| formula | system | functional | remark | effective correlation energy U [eV] |
|---|---|---|---|---|
| N_O in low-density a-InGaZnO4 (5.53 g/cm³) | at an O site originally bonded to Zn at 2.07 Å, In at 2.09 Å, In at 2.15 Å, Zn at 2.17 Å | DD-PBE0 | a learned potential made the glass; not checked against measurements, and a related check on crystals missed; a single hole may be bound too weakly; one site in one model | 0.88 |